Simulation summary

[r2SCAN meta-GGA] monoclinic ordered Ta₀.₅Nb₀.₅P [Cm, no. 8]: mean interatomic distance between phosphorus and its 6 nearest neighbouring atoms = 2.537 angstrom
[DFT (PBEsol)] monoclinic ordered Ta₀.₅Nb₀.₅AsSb₀.₇₅P₀.₂₅ [Cm, no. 8]: mean interatomic distance between phosphorus and its 6 nearest neighbouring atoms = 2.701 angstrom, mean interatomic distance between antimony and its 6 nearest neighbouring atoms = 2.848 angstrom
[DFT (PBE)] triclinic O₁₂PSb₂Sr₅ [P-1, no. 2]: mean interatomic distance between phosphorus and its 6 nearest neighbouring atoms = 1.822 angstrom
[DFT (PBEsol)] orthorhombic As₂PTa₃ [Cmcm, no. 63]: mean interatomic distance between phosphorus and its 6 nearest neighbouring atoms = 2.537 angstrom
[DFT (PBEsol)] monoclinic AsMoP [Cm, no. 8]: mean interatomic distance between phosphorus and its 6 nearest neighbouring atoms = 2.569 angstrom, mean interatomic distance between arsenic and its 6 nearest neighbouring atoms = 2.600 angstrom